Simulation summary

| compound | system | theory | remark | molecular adsorption energy (negative if bound) [eV] |
|---|---|---|---|---|
| methylated amorphous SiO2 (a model of SiOCH), with 2.8 Si-CH3 and 1.4 OH per nm² | bis(ethylcyclopentadienyl)ruthenium adsorbed on a full inhibitor layer of butylphosphonic acid (bound by BuPO3H2 + OH* → PC4H10O3* + H2O; 0.7 per nm²), 1.45 nm² cell | ωB97M-V//r2SCAN+rVV10 | not checked against measurements; one patch of a glass that a learned potential made; the slab may have a lower form | -0.97 |